DFT results

- YHf2Zn9 (space group R-3m): r2SCAN meta-GGA formation energy -0.32 eV/atom
- Ag3HS2 (space group R-3m): r2SCAN meta-GGA distance to the next valence band 0.00 eV
- ZrIBr2 (space group Ama2): r²SCAN+rVV10 mean Bader basin volume (Zr) 14.4 Å³, mean Bader basin volume (I) 46.1 Å³, mean Bader basin volume (Br) 36.6 Å³
- Pd4Cu4Au (space group I4/mmm): r2SCAN meta-GGA interband ε2 (0.5 eV) 33, interband ε2 (0.75 eV) 28, interband ε2 (1 eV) 28, interband ε2 (1.25 eV) 25, interband ε2 (1.5 eV) 23, interband ε2 (2 eV) 15